Pd3SnO8 in Pmn21
functional: r²SCAN
atomic volume: 11 Å³ per atom

Hf3NbNi2 in Fd-3m
functional: r²SCAN
atomic volume: 17 Å³ per atom

PbSc2Te4 in Pnma
functional: HSE
atomic volume: 31 Å³ per atom

Hf3N4H in P4mm
functional: r²SCAN
atomic volume: 11 Å³ per atom

Zr2BeGeTe in P-6m2
functional: r2SCAN+rVV10
atomic volume: 19 Å³ per atom

In8GeO8 in Fm-3m
functional: GGA-PBEsol
atomic volume: 17 Å³ per atom

CaV2O6 in I4/mmm
functional: HSE
atomic volume: 14 Å³ per atom

BeHgGeSiAs4 in I-4
functional: HSEsol
atomic volume: 21 Å³ per atom